DFT (PBEsol) gives a neutral P vacancy (site 1 of 3) in Ga2Al3N2P3 (P1) (30-atom cell) (remark: doubtful) a total spin magnetic moment of the cell of 0.359 μ_B and a max. atomic spin moment m<sub>s</sub> of 0.042 μ_B.
r2SCAN meta-GGA predicts that Ag<sub>2</sub>Al (100) (P4/nmm) (7.1 Å thick film) has a computed band gap of 0.00 eV.